Formula, Space group, System, Functional, Remark, Result
NaSi2N3, "P3_1, no. 144", -, r2SCAN, -, compression modulus 183 GPa
HfRuRh2In2, "P3m1, no. 156", -, r2SCAN, -, volume per atom 16.5 Å3/atom
C15 YPt2 (110) on top of monoclinic YTaO4 (001), -, -, r2SCAN+rVV10, -, minimum interfacial distance 2.21 angstrom; interface dipole potential step ΔV -0.306 eV
"tetragonal SnO2 (100) on top of β-TeO3 (01-12), lattice match 2", -, -, r2SCAN+rVV10, -, work per unit area to separate the interface into two free surfaces 1.67 J/m^2; minimum interfacial distance 1.92 angstrom; interface dipole potential step ΔV -1.42 eV
hexagonal Pt2Ge (10-10) on top of cubic BaO (100), -, -, r2SCAN+rVV10, -, minimum interfacial distance 1.85 angstrom; interface dipole potential step ΔV 2.74 eV
Mg3Au in contact with a-Al2O3, -, -, r2SCAN, a learned potential made the glass, vacuum work function of the separated metal slab 3.46 eV
orthorhombic V2MoO8 (010) with a trigonal Co2AlSi2 (01-11) overlayer, -, -, r2SCAN+rVV10 with HSE06 band edges, this method failed a lab check: a barrier's change between two metals on one substrate, n-type SBH -0.126 eV; p-type SBH 2.07 eV
perovskite CaSnO3 (010)/orthorhombic BaTiO3 (100) interface, -, -, r2SCAN+rVV10 with HSE06 band edges, -, band offset VBM(CaSnO3) − VBM(BaTiO3) -0.632 eV; band offset CBM(CaSnO3) − CBM(BaTiO3) 0.0611 eV
cubic PbTe (100) on top of trirutile MgTa2O6 (100), -, -, r2SCAN+rVV10, -, work per unit area to separate the interface into two free surfaces 0.492 J/m^2; minimum interfacial distance 2.61 angstrom; interface dipole potential step ΔV -0.344 eV
cubic BaS (100)/cubic BaO (100) interface, -, -, r2SCAN+rVV10 with HSE06 band edges, -, band offset VBM(BaS) − VBM(BaO) 0.0564 eV; band offset CBM(BaS) − CBM(BaO) -0.105 eV
cubic Nb3Al2C (110) on top of cubic KTaO3 (110), -, -, r2SCAN+rVV10, this method failed a lab check: work of separation, work per unit area to separate the interface into two free surfaces 1.79 J/m^2
"cubic ScN (100) on top of cubic SiC2N4 (100), lattice match 2", -, -, r2SCAN+rVV10, -, minimum interfacial distance 1.73 angstrom
LaGaO3/AgTa0.5Nb0.5O3 on GdScO3(001), -, -, a dielectric-dependent hybrid+SOC, -, band offset VBM(LaGaO3) − VBM(AgTa0.5Nb0.5O3) -0.732 eV; calculated band gap Eg of LaGaO3 5.56 eV; calculated band gap Eg of AgTa0.5Nb0.5O3 2.72 eV
tetragonal BaO2 (001) on top of triclinic HfZrO4 (001) [baddeleyite (001)], -, -, r2SCAN+rVV10, -, work per unit area to separate the interface into two free surfaces 1.08 J/m^2; minimum interfacial distance 2.29 angstrom; interface dipole potential step ΔV -1.88 eV
"monoclinic HfO2 (10-1) with a hexagonal NiSb (10-10) overlayer, lattice match 2", -, -, r2SCAN+rVV10 with HSE06 band edges, this method failed a lab check: a barrier's change between two metals on one substrate, n-type SBH 2.28 eV; p-type SBH 3.38 eV
P-3m1 CaMg2N2(0001) on R-3m RbHoSe2(10-14), -, -, r2SCAN+rVV10 with HSE06 band edges, 4f levels left out, band offset VBM(CaMg2N2) − VBM(RbHoSe2) 0.487 eV; band offset CBM(CaMg2N2) − CBM(RbHoSe2) 1.23 eV
trigonal CaMg2Sb2 (10-11)/trigonal CaMg2Bi2 (10-11) interface, -, -, r2SCAN+rVV10 with HSE06 band edges, -, band offset VBM(CaMg2Sb2) − VBM(CaMg2Bi2) -0.762 eV; band offset CBM(CaMg2Sb2) − CBM(CaMg2Bi2) -0.158 eV
Fd-3m YPt2(110) on P63mc AlN(11-20), -, -, r2SCAN+rVV10, this method failed a lab check: work of separation, work per unit area to separate the interface into two free surfaces 2.18 J/m^2
monoclinic HgCdO2 (11-1) on top of olivine-type Ca2GeO4 (100), -, -, r2SCAN+rVV10, -, work per unit area to separate the interface into two free surfaces 0.968 J/m^2; minimum interfacial distance 2.23 angstrom; interface dipole potential step ΔV 1.44 eV
V3N2, R-3c, -, r2SCAN+rVV10, -, magnetization M 0.00 μB/atom
YRe4Si2, Cmmm, -, r2SCAN, -, magnetization M 0.00 μB/atom
BaC6, "P6_3/mmc, no. 194", partner: Mg(0001), r2SCAN+rVV10, -, work of adhesion to Mg(0001) (r2SCAN+rVV10) 1.03 J/m^2
orthorhombic Sb2S3 (100) with a hexagonal MnAs (10-10) overlayer, -, -, r2SCAN+rVV10 with HSE06 band edges, this method failed a lab check: a barrier's change between two metals on one substrate, n-type SBH 0.389 eV; p-type SBH 1.40 eV
fcc Al (111) on top of CsCl-type TmTl (110), -, -, r2SCAN+rVV10, -, work per unit area to separate the interface into two free surfaces 1.79 J/m^2; minimum interfacial distance 2.82 angstrom; contact potential difference Φ(Al) − Φ(TmTl) 0.239 eV